Calculated properties

At the PBEsol ΔSCF on r2SCAN+rVV10 geometries level, a Cl atom (bonded to Cl, and to O and Hf of the surface) of intact adsorbed Cl2 on clean m-HfO₂(001) (adsorbed at an areal density of 0.95/nm²) (remark: its lab check passed, but had no case like this; the surface is metastable, as it has a lower form; partly dissociated, with a bond stretched by over 18%; at best metastable, as a reacted form is lower; a bond of the surface opens; less sure, as electrons probably drifted into a level that the hole pulls down) shows a BE(Cl 2p3/2) relative to E_vac of the surface prior to adsorption (single-line experimental calibration) of 206.47 eV.
At the r2SCAN ΔSCF on r2SCAN+rVV10 geometries level, a Cl atom (in Cl2Zr; bonded to Zr; one of 2 alike) of the adsorbed product of the step O-H* + O-ZrCl3* → (O)2ZrCl2* + HCl (earlier: ZrCl4 binds at O-H and loses Cl as HCl) on α-cristobalite SiO₂ (101) with silanol number αOH = 4.9 nm⁻² (single silanols) (adsorbed at an areal density of 0.61/nm²) (remark: its lab check passed, but had no case like this; the product may have lower forms) shows a BE(Cl 2p3/2) relative to E_vac of the surface prior to adsorption (single-line experimental calibration) of 204.98 eV.